DFT results

Calculations on tetragonal ScAgCrWO₈ (I4̄m2) with GGA-PBEsol yield an energy of mixing from ScAgCr2O8 and ScAgW2O8 in the I-4m2 structure of 38.51 meV/atom.